| Formula | Symmetry | Case | Method | Remark | Defect formation energy at mid-gap [eV] | q minimizing the formation energy E$_f$(q) at E$_F$ = E$_g$/2 above the VBM [e] |
|---|---|---|---|---|---|---|
| 3C-SiC | - | Ag-on-Si substitution, Δμ$_i$ = 0 for all elements, relative to the elemental phases | rev-vdW-DF2 with HSE06 band edges | not converged with the cell's size; not checked against measurements | 6.65 | 0.00 |
| 2H-MoS2 | P63/mmc | interstitial Ar, with the pure elements as reservoirs | rev-vdW-DF2 with HSE06 band edges | a lower state may be missing; not converged with the cell's size; not checked against measurements | 3.65 | 0.00 |